We ran DFT-HSE06 on the (101) surface of Ag2HgBr4 (I-42m) (5.4 Å film) and found that its valence band maximum below the vacuum level is 7.21 eV.